crystal & symmetry & case & measured & theory & remark & result \\
\hline
orthorhombic HgCd3Se4 & #31 & As dopant on a Se site (site 1 of 3), site fraction 1/16 & - & GGA-PBEsol & - & substitution energy 1.82 eV \\
orthorhombic Ir2Si & #62 & Ge dopant on a Si site, site fraction 1/8 & - & AM05 & doubtful: it includes the strain energy of another functional's geometry & substitution energy 1.27 eV \\
rutile nickel fluoride & - & - & band gap 9.0 eV, ordered moment 2 μB (tetragonal, for Ni, 23 K) & DD-RSH-CAM & - & theoretical maximum bandgap in the neighbourhood of the Fermi energy 9.130 eV; theoretical E_gap (HOMO-LUMO) 9.130 eV; largest local spin magnetic moment μ_spin 1.873 μB \\
tetragonal Zn4Cu5Ag & #123 & (110) surface, 8.3 Å slab & - & r2SCAN+rVV10 & doubtful: the cells may differ in a second way, such as a distortion that only some of them made, so their differences needn't come from the stated change & workfunction 4.60 eV \\
Nb2GaC MAX phase & P63/mmc & Ge substituting for Ga, 1 in 8 & - & GGA-PBEsol & - & DOS near EF (about ±0.4 eV) 0.409 states/eV per atom \\
orthorhombic SnGa3Au4Ba2 & #21 & In dopant on an Au site (site 2 of 3), site fraction 1/12 & - & HISS & - & DOS near EF (about ±0.4 eV) 0.385 states/eV per atom \\
ZrPdSb & Pnma & (001) surface, 11.9 Å film & - & r²SCAN & - & mean NN distance 2.740 Å; extent of the slab's atomic coordinates along the surface normal 10.49 Å; minimum distance between any two atoms 2.650 Å \\
orthorhombic Rh2Ru4NbTa & #25 & Ir dopant on a Ru site (site 4 of 4), site fraction 1/16 & - & PBEsol+DMFT & - & largest local d moment surviving at long times in the paramagnet 0.176 μB; max. instantaneous d moment 1.702 μB \\
La6P5S & C2/m & neutral La vacancy (site 2 of 2), 36-atom cell, from the pure elements & - & r2SCAN+SOC & doubtful: it includes the strain energy of another functional's geometry & formation energy E_f 5.64 eV \\
monoclinic RbCsH2Br2Cl2 & #5 & - & - & vdW-DF-cx & - & ΔHf -1.50 eV atom⁻¹ \\
TiPtNiZn & I-4m2 & neutral Zn vacancy, 32-atom cell & - & r2SCAN+SOC & doubtful: the average over energy may be far from the value at the Fermi level itself, and can even change the other way & DOS near EF (about ±0.4 eV) 0.459 states/eV per atom \\
orthorhombic Ga2SiO5 & #63 & - & - & evGW0@r2SCAN & - & theoretical maximum bandgap in the neighbourhood of the Fermi energy 5.947 eV; theoretical E_gap (HOMO-LUMO) 5.947 eV \\